DFT results

At the HSE06 level, a thin film exposing the (111) face of VRu3 intermetallic (around 9 Å in thickness) shows a computed VBM–CBM gap of 0.00 eV.

At the HSE12s level, the (100) surface plane of titanium germanide (Ti3Ge) (Cmcm, no. 63) (9.0 Å thick film) shows a computed VBM–CBM gap of 0.00 eV.

At the PBEsol level, Hf5MnFe4 (P4/mmm) shows a computed VBM–CBM gap of 0.00 eV.

According to LDA, a (100) film of Ti2MoAl3 (about 8 Å thick (on the ordered crystal's own axes), with Ge for the outermost Al) has a computed VBM–CBM gap of 0.00 eV.